According to r²SCAN+rVV10, the Ti-terminated Ti3SiC2(0001)–Au(111) interface has a separation work of 4.37 J m-2, a Wad (capped at 2γ_metal) of 2.45 J m-2, a Young–Dupré contact angle of 0 ° and an interfacial separation of 2.23 Å.
According to r²SCAN+rVV10, Dy(10-11)/BAs(110) has a shortest nearest-neighbour distance across the interface of 2.47 Å and an interface dipole Δ of -1.72 eV.
According to r²SCAN+rVV10 with HSE06 band edges, CsCuO(100) on top of SiC(100) (F-43m) has a valence-band offset (CsCuO minus SiC) of -0.27 eV and a conduction-band offset (CsCuO minus SiC) of -0.30 eV.
According to r²SCAN+rVV10, Cr2AlC(0001)/Sm2O2S(0001) (remark: this method failed a lab check: work of separation) has an ideal work of separation (W_sep) of 2.12 J m-2.